Simulation summary

## Ba3Lu2O7 (barium lutetium oxide) [I4/mmm]
r2SCAN meta-GGA results
formation energy per atom: -3.0 eV atom⁻¹

## Ag2NiF4 (silver nickel fluoride) [P21/c]
r2SCAN meta-GGA results
formation energy per atom: -1.6 eV atom⁻¹